Calculated properties

| formula | symmetry | measured | method | result |
|---|---|---|---|---|
| Li2ZnGe | P6_3/mmc | - | PBEsol with the coupling to phonons | electronic specific heat coefficient γ 1.05 mJ/(mol K²) |
| NaO2 (sodium superoxide) | Pnnm | NaO2 (Fm-3m): formation enthalpy -260.2 kJ/mol (298 K) | r2SCAN+rVV10 | formation enthalpy -0.9 eV atom⁻¹ |
| K2MgCl4 | I4/mmm | - | r²SCAN | high-frequency dielectric constant ε_∞ (r2SCAN) 2.44 |
| Ac2RuZn | Amm2 | - | linear response in r2SCAN | electron-phonon mass enhancement parameter λ at the r2SCAN level 0.95 |